r2SCAN+rVV10 predicts that a 4-layer stack of WSi2N4 in AbBcBbA BcCaCcB CaAbAaC BcCaCcB stacking (sites lettered from the bottom, anions in capitals) has a spacing between the facing atomic planes of layers 1 and 2 (from the bottom) of 2.996 Å, a spacing between the facing atomic planes of layers 2 and 3 (from the bottom) of 2.992 Å and a spacing between the facing atomic planes of layers 3 and 4 (from the bottom) of 2.996 Å.

DFT-LDA predicts that 4-layer GaS with AbbA BccB CbbC AccA stacking (atomic planes listed from the bottom, A/B/C for anions and a/b/c for cations) (remark: not checked against measurements) has a spacing between the facing atomic planes of layers 1 and 2 (from the bottom) of 3.015 Å, a spacing between the facing atomic planes of layers 2 and 3 (from the bottom) of 3.059 Å and a spacing between the facing atomic planes of layers 3 and 4 (from the bottom) of 3.015 Å.

optB86b-vdW gives a 3-layer stack of α-In2Se3-type Ga2Se3 (fourfold side down) in AbBcA BcCaB CaAbC stacking (atomic planes listed from the bottom, A/B/C for anions and a/b/c for cations) (remark: not checked against measurements; rough, as the gap is nearly or fully closed; sensitive to the choice of valence shells) a spacing between the facing atomic planes of layers 1 and 2 (from the bottom) of 3.102 Å and a spacing between the facing atomic planes of layers 2 and 3 (from the bottom) of 3.101 Å.

optB86b-vdW gives an AbA/BcB/CaC/AbA/CaC/AbA-stacked 6-layer WSe2 (atomic planes listed from the bottom, A/B/C for anions and a/b/c for cations) (remark: not checked against measurements; sensitive to the choice of valence shells) a spacing between the facing atomic planes of layers 1 and 2 (from the bottom) of 3.197 Å, a spacing between the facing atomic planes of layers 2 and 3 (from the bottom) of 3.198 Å, a spacing between the facing atomic planes of layers 3 and 4 (from the bottom) of 3.198 Å, a spacing between the facing atomic planes of layers 4 and 5 (from the bottom) of 3.198 Å and a spacing between the facing atomic planes of layers 5 and 6 (from the bottom) of 3.198 Å.